Calculated properties

r2SCAN meta-GGA predicts that rhombohedral Ti-Re compound Ti6Re (R-3) has a magnetization M of 0.00 μ_B/atom. r2SCAN+rVV10 predicts that cubic As2O3Te2Cl8 (P-43m) has a magnetization M of 0.00 μ_B/atom. r2SCAN meta-GGA gives orthorhombic Rb2Ni3Se4 (rubidium nickel selenide) (Fmmm) a magnetization M of 0.00 μ_B/atom. r2SCAN meta-GGA predicts that orthorhombic LaAgSi2 (lanthanum silver silicide) (Cmcm) has a magnetization M of 0.00 μ_B/atom. r2SCAN+rVV10 predicts that orthorhombic BaMgSi (barium magnesium silicide) (Pnma) has a magnetization M of 0.00 μ_B/atom. HSE06 hybrid DFT gives delafossite RhCuO2 (R-3m) a magnetization M of 0.00 μ_B/atom. HSE06+D3 gives γ-PdCl2 (P2_1/c) a magnetization M of 0.00 μ_B/atom. r2SCAN meta-GGA gives Al2Te3 (Cc) a magnetization M of 0.00 μ_B/atom. r2SCAN meta-GGA gives monoclinic Si2B3ON5 (Cm) a magnetization M of 0.00 μ_B/atom. r2SCAN+rVV10 predicts that rhombohedral K2Na2BaP2 (potassium sodium barium phosphide) (R-3m) has a magnetization M of 0.00 μ_B/atom. r2SCAN meta-GGA predicts that tetragonal BiYO2Br2 (P4mm) has a magnetization M of 0.00 μ_B/atom. DFT (PBE) predicts that TiNb2C (I4/mmm) has a magnetization M of 0.00 μ_B/atom. r2SCAN+rVV10 predicts that tetragonal InS (indium sulfide) (I4/mmm) has a magnetization M of 0.00 μ_B/atom. r2SCAN+rVV10 gives monoclinic NaAlS2 (sodium aluminum sulfide) (Cc) a magnetization M of 0.00 μ_B/atom. r2SCAN meta-GGA gives Ca2ZnWN4 (I-4) a magnetization M of 0.00 μ_B/atom. r2SCAN+rVV10 predicts that monoclinic MoCs2O2S2 (C2/c) has a magnetization M of 0.00 μ_B/atom.